Computed values

Calculations on O vacancy with 2 added F atoms near the amorphous HfO2/amorphous In2O3 interface (in the amorphous HfO2, 2.0 Å away from interface 1) with HSE06 hybrid DFT (remark: one site in one model; a lower structure may be missing; not checked against measurements) yield a reaction energy of passivation with F2 as the atomic reservoir, EF at midgap of amorphous In2O3 (negative if exothermic) of -4.74 eV and a passivation energy, 2 HF in and H2 out, exothermic < 0, Fermi level at amorphous In2O3 mid-gap of 1.07 eV. Calculations on Gd,Ta-codoped polar orthorhombic Hf0.5Zr0.5O2 (Pca2₁) with 6.25% Gd and 6.25% Ta on the cation sites (0 GPa, Hf14Zr14Gd2Ta2O64 quasirandom supercell, single configuration, single domain, 1-axis on the long axis, 3-axis on the polarization vector as defined from cubic fluorite) with DFT-LDA (remark: not checked against measurements) yield a second-order elastic constant C11 of 403 GPa, a second-order elastic constant C22 of 399 GPa, a second-order elastic constant C33 of 376 GPa, a second-order elastic constant C23 of 136 GPa, a second-order elastic constant C13 of 131 GPa and a second-order elastic constant C12 of 166 GPa. With rev-vdW-DF2, we obtain for OH/C49-TiSi2(021) (Si-terminated, a < c < b) a shortest O-Si distance (adsorbate O, surface Si) of 1.75 Å, a shortest O-Ti distance (adsorbate O, surface Ti) of 2.20 Å and a d_O–H of the adsorbed species of 0.98 Å. Calculations on NaTl-type LiZn (space group Fd-3m) with TASK (remark: not checked against measurements) yield a ρ₀ × λ, isotropic constant electron mean free path of 8.52 ×10⁻¹⁶ Ω m². With PBEsol on rescaled r²SCAN geometries, we obtain for a free-standing [110] NW (diameter 0.95 nm) of WSi2 (space group I4/mmm) (24 atoms/cell, cell formula W8Si16) (remark: this method missed its lab check on elements' work functions; partly reconstructed from the ideal cut) a work function of 4.37 eV. Calculations on lithium substituting for gallium neighboring silicon substituting for gallium in wurtzite GaN (space group P6_3mc) (charge -1, Cs symmetry, local vibrational mode: the highest of 5 found about its light atoms, mainly a stretch of N-Si) with r2SCAN meta-GGA (remark: further local modes may be missing) yield a vibrational frequency in the harmonic approximation of 874 cm⁻¹, a wavenumber ν̃ in the harmonic approximation (Si-30 replacing Si-28 on the defect's Si site) of 867 cm⁻¹ and a harmonic frequency ω with nitrogen-15 substituted for one nitrogen-14 atom at a distance of 1.72 Å from the defect's silicon of 853 cm⁻¹. With HSE06-D3(BJ)//r²SCAN+rVV10, we obtain for the reaction [C5H7O2]* + Hf(NMe2)4 → NMe2* + [C5H7O2]Hf(NMe2)3* (Hf(NMe2)4 = tetrakis(dimethylamido)hafnium) at a full inhibitor layer of acetylacetone (enol) (bound by Hacac + OH* → C5H7O2* + H2O; 3.1 per nm²), less one molecule per cell, on a-Ta2O5 with a surface OH coverage of 4.7 per nm² (in-plane cell area 1.27 nm²) (remark: not checked against measurements; from a constrained structure, not a true saddle; one patch of a glass that a learned potential made; the slab has a lower form) an apparent activation energy relative to the separated reactants of -0.94 eV. With r²SCAN ΔSCF on r²SCAN+rVV10 geometries, we obtain for an N atom (bonded to 3 C, and to Hf of the surface) of intact adsorbed NMe3 on (-111)-oriented monoclinic HfO2 after surface hydroxylation (2.3 × 10¹⁴ terminal and 2.3 × 10¹⁴ bridging OH groups/cm²) (0.76 nm⁻² coverage) (remark: not checked against measurements) a core-level N 1s binding-energy shift (relative to N bonded to 3 C in gaseous NMe3) of 0.07 eV, an initial-state part of the N 1s shift (relative to N bonded to 3 C in gaseous NMe3) of 1.59 eV and a final-state (screening) part of the N 1s shift (relative to N bonded to 3 C in gaseous NMe3) of -1.52 eV.